Computed values

Y substituting for Hf at the (-111) twin boundary in monoclinic HfO2, charge -1, one solute atom per 1.32 nm² by r²SCAN (remark: not checked against measurements; no finite-size charge correction; the two grains differ in potential) => minimum segregation energy over all sites, relative to a substitutional site in bulk HfO₂ (negative if bound) -0.70 eV